compound  space group  case  functional  result
cubic PbHfO$_{3}$  -  -  PBEsol  shear modulus (Hill average) 90.86 GPa; Young's modulus (Hill average) 233.3 GPa; elastic constant C11 359.1 GPa; elastic constant C12 90.18 GPa; elastic constant C44 69.56 GPa
tetragonal MoOsHgZn  P4mm  at 8 gigapascals  PBEsol  lattice constant a 3.033 Å; lattice constant c 6.477 Å; density 15.39 g/cm³; mean distance to the nearest neighbour 2.606 Å; mean distance from the Mo site to its 9 nearest neighbours 2.723 Å
ZnSnBr6  -  sheet, +4% biaxial strain in its plane  PW91  electron effective mass 1.08 electron masses
tetragonal CaMnO$_{2}$  I4$_{1}$/amd  -  PBE  lowest optical phonon at the zone centre (negative if imaginary) 43.46 cm⁻¹
trigonal Sn$_{3}$TeSe$_{5}$  P3m1  -  PBE+D3(BJ)  volume 26.3 Å³ per atom
tetragonal Bi$_{2}$O$_{2}$Te  I4/mmm  -  CHGNet 0.3.0 (machine-learned potential)  shear modulus (Hill average) 7.82 GPa; Young's modulus (Hill average) 22.64 GPa; elastic constant C11 100.3 GPa; elastic constant C12 71.04 GPa; elastic constant C13 54.04 GPa; elastic constant C33 86.33 GPa
tetragonal HfZrGe$_{2}$O$_{8}$  P$\bar{4}$m2  -  LAK  hole mass (harmonic mean over directions) 4.454 m_e
B3AlN2As2  P3m1  -  r²SCAN  formation energy -0.25 eV per atom